DFT results

formula  space group  method  density [g/cm³]  energy above competing phases [meV/atom]  measured
cotunnite-type PbBr2  Pnma  rev-vdW-DF2  6.64  -343  density = 6.66 g/cm³ (298 K)